Computed values

Cu2ZnSnSe2Te2 in Fmm2, Mg substituting for Cu, 1 in 8 by r²SCAN -> lattice parameter a 8.445 Å, b 8.450 Å, c lattice constant 11.86 Å, average distance from the dopant site to its 4 nearest neighbors 2.673 Å, relative change in mean atomic volume 2.416 %